First-principles data

RPBE//r2SCAN+rVV10 run on bare c(4×4)β-reconstructed GaAs(001) surface, reaction Zn(CH3)2(g) → ZnCH3* + CH3* (dissociative adsorption) at the two atoms of one dimer (bare As and bare As), dimer located midway along its block, lateral cell area 1.28 nm² (remark: r2SCAN+rVV10 missed its lab check on barriers; other bonds change too) finished: transition-state energy relative to the adsorbed state = 1.13 eV, transition state energy with respect to the isolated reactants = 1.47 eV, reverse activation energy = 1.55 eV, overall activation energy, largest rise from any state to a later one = 1.47 eV
scalar-relativistic ωB97M-V run on isolated system of one neutral gallium atom and one neutral platinum atom, lowest state identified, atoms colliding head-on, vs. initial relative kinetic energy (remark: not checked against measurements; lacks spin-orbit coupling, which matters here) finished: r_min at 1 eV = 1.766 Å, r_min at 3 eV = 1.701 Å, r_min at 10 eV = 1.564 Å, r_min at 30 eV = 1.377 Å, r_min at 100 eV = 1.133 Å
scalar-relativistic LDA run on isolated system of one neutral arsenic atom and one neutral lanthanum atom, lowest state found, referenced to the free atoms (remark: not checked against measurements) finished: interaction energy at a separation of 1.3 Å = 62.20 eV, interaction energy at a separation of 1.4 Å = 40.73 eV, interaction energy at a separation of 1.5 Å = 25.90 eV, interaction energy at a separation of 1.6 Å = 15.56 eV, interaction energy at a separation of 1.8 Å = 3.733 eV, interaction energy at a separation of 2 Å = -1.730 eV
r2SCAN ΔSCF run on c-boron nitride, C-for-B substitution (C_B), charge -1, atom: N with 1 C at 1.48 Å and 3 B at 1.54 Å, 1.5 Å from the defect (remark: such values missed their lab check) finished: binding-energy shift of the N 1s photoemission peak from its position in the defect-free material = -0.20 eV, initial-state term of ΔEB(N 1s) (defective minus perfect crystal) = 0.00 eV, core-hole screening component of the nitrogen 1s XPS chemical shift vs. the defect-free crystal = -0.20 eV